Computed values

Formula, Space group, Theory, Result
CuLiO2, R-3m, r2SCAN+U+rVV10, volume 8.5 Å³/atom
Ti2O2N, C2/m, PBEsol, energy of formation -2.61 eV/atom